{"formula": "CuSn3O4", "sg": "P4mm", "xc": "r2SCAN+D3(BJ)", "N(E) within ~0.2 eV of EF [states/eV per atom]": 0.197}
{"formula": "tetragonal ordered Zn0.25Cd0.75Se", "sg": "I-42m, #121", "case": "-0.8% uniaxial strain parallel to [110]", "xc": "PBE+D3(BJ)", "cell volume per atom [Å3/atom]": 23}
{"formula": "monoclinic HfZrCoP", "sg": "P21/m, #11", "xc": "PBE", "N(E) within ~0.2 eV of EF [states/eV per atom]": 0.786}
{"formula": "tetragonal ordered TlI0.5Br0.5", "sg": "P4/mmm, #123", "xc": "HSEsol", "computed energy gap [eV]": 2.1}
{"formula": "tetragonal SrAl2SnO6", "sg": "P4/mmm, #123", "xc": "PBEsol", "cell volume per atom [Å3/atom]": 10}
{"formula": "orthorhombic CaYMn2O6", "sg": "Pmn21, #31", "xc": "r²SCAN", "magnetic moment per atom [μB/atom]": 0.7}
{"formula": "monoclinic In2GaAl3N6", "sg": "Cm, #8", "xc": "PBE", "a-axis length [angstrom]": 12.11, "b-axis lattice constant [angstrom]": 3.273, "cell length c [angstrom]": 7.802, "ρ_calc [g cm⁻³]": 5.152, "avg. NN distance rNN [angstrom]": 1.955, "cell angle beta (conventional cell) [°]": 104.6}
{"formula": "rock-salt LaAs", "sg": "Fm-3m, #225", "case": "-0.5% isotropic strain within the (110) plane", "xc": "PBE", "elastic strain energy [meV atom⁻¹]": 0.683, "mean in-plane stress σ∥ (positive = tensile) [GPa]": -0.648}
{"formula": "alpha-Zr", "sg": "P63/mmc", "xc": "PBE", "a-axis length [angstrom]": 3.228, "cell length c [angstrom]": 5.186, "ρ_calc [g cm⁻³]": 6.473, "avg. NN distance rNN [angstrom]": 3.193, "measured": "a = 3.232, c = 5.147 Å (alpha, close-packed hexagonal), density 6520 kg/m³ (standard conditions)"}
{"formula": "CoTe2", "sg": "P-3m1", "xc": "r²SCAN", "N(E) within ~0.2 eV of EF [states/eV per atom]": 0.452, "average band velocity magnitude at EF [10⁵ m/s]": 6.177}
{"formula": "SnSiO4", "sg": "Cmmm", "case": "+2.4% biaxial strain in the (001) plane", "xc": "PBEsol", "remark": "without LO-TO splitting", "top zone-centre optical mode [cm^-1]": 781}
{"formula": "HfWO4", "sg": "Pc", "case": "+6.75% shear strain between [001] and [010]", "xc": "PBEsol", "remark": "doubtful: the average over energy may be far from the value at the Fermi level itself, and can even change the other way", "N(E) within ~0.4 eV of EF [states/eV per atom]": 0.342}